{"formula": "NH2CH2CH2NH2 adsorbed on the Al/Ni-terminated NiAl(110) surface", "xc": "rev-vdW-DF2", "shortest interfacial N–Al bond, adsorbate N to surface Al [Å]": 2.12, "intra-adsorbate N–C bond length [Å]": 1.48, "carbon–carbon bond length in the adsorbate [Å]": 1.53}